First-principles data

[RPBE] Si solute at the bcc W Σ7 (321)[-111] STGB, 1.06 solute atoms per nm² (remark: the same calculation in r2SCAN missed its lab check): segregation energy from its most stable site in bulk W (negative if bound) (most stable site) = -1.19 eV